First-principles data

Calculations on ThAl3 (P63/mmc, hexagonal) with r²SCAN, from the optical spectrum yield a plasma energy of the free electrons of 4.53 eV.